Simulation summary

## MgGeAs2 (space group Pna2_1)
PET-OMat-S (machine-learned potential) results
K0: 51 GPa